DFT results

cubic OsLuBa2O6 (Fm-3m) by DFT-PBE → calculated direct band gap 0.34 eV
orthorhombic ZnK2SiTe4 (C222) by hybrid DFT (HSE06) → calculated direct band gap 1.43 eV
SO2 (Aea2) by hybrid DFT (HSE06) → calculated direct band gap 4.84 eV
orthorhombic Hf2MnSrO6 (Cmcm) by r2SCAN+U → calculated direct band gap 3.90 eV